Simulation summary

compound, symmetry, method, remark, intrinsic carrier concentration at 300 K [per cm³], intrinsic carrier concentration at 600 K [per cm³], intrinsic carrier concentration at 900 K [per cm³]
rhombohedral ZnInAsSe, No. 160, r2SCAN with spin–orbit coupling, "The undoped crystal's own electrons and holes change the coefficient by 10 μV/K or more up to 10¹⁹ per cm³ at 900 K, and the second set's often at heavier doping and lower temperature too. Those values hang on the gap, and on giving electrons and holes the same relaxation time. r2SCAN usually makes a gap too narrow. HSE06 gives these bands a gap of 0.90 eV", 4.4e+13, 3.2e+16, 4.2e+17